First-principles data

Calculations on TaNbW₂Si₈ (P-1, triclinic) with LAK (remark: doubtful: it includes the strain energy of another functional's geometry) yield a mixing energy relative to TaWSi₄ and NbWSi₄ in the C2/m structure of -0.350 meV per atom.